{"formula": "Rb2K2CdBi2", "sg": "R-3m, #166", "case": "biaxially strained by +2% in the (10-10) plane", "xc": "r2SCAN", "computed minimum direct band gap [eV]": 0.690}
{"formula": "MoRuAl", "sg": "P-6m2, #187", "xc": "MACE-MPA-0 (machine-learned potential)", "incompressibility [GPa]": 259}
{"formula": "NaPbLaBr6", "sg": "P3, #143", "xc": "PBEsol", "G_Hill [GPa]": 15.26, "Young's modulus (Voigt–Reuss–Hill average) [GPa]": 40.02, "elastic stiffness coefficient c11 [GPa]": 51.50, "elastic stiffness coefficient c12 [GPa]": 23.54, "elastic stiffness coefficient c13 [GPa]": 29.74}
{"formula": "Cd7Cu", "sg": "Fmmm, #69", "xc": "r2SCAN", "remark": "doubtful: it relaxed to a cell whose proportions differ from the given one's by over 8%; without LO-TO splitting", "highest optical phonon frequency at Γ [1/cm]": 161}
{"formula": "CaCu3O4", "sg": "Cmmm", "case": "-1% uniaxial strain along [010]", "xc": "r2SCAN+D3(BJ)", "magnetization M [Bohr magnetons per atom]": 0.12}
{"formula": "Co2Ag3Cu3", "sg": "Amm2, #38", "case": "applied [010]–[001] shear of +3%", "xc": "HSE06", "computed Eg [eV]": 0.00}
{"formula": "Co2Pt4Ni3", "sg": "C2/m, #12", "xc": "PBEsol", "lattice parameter a [Å]": 13.53, "b [Å]": 2.654, "length of lattice vector c [Å]": 7.067, "density [g/cc]": 15.59, "nearest-neighbor distance averaged over all atoms [Å]": 2.509, "conventional unit-cell parameter β [deg]": 115.6}
{"formula": "PtAg", "sg": "R-3m, #166", "case": "under 7.5 GPa", "xc": "r2SCAN", "volumetric strain [%]": -3.735}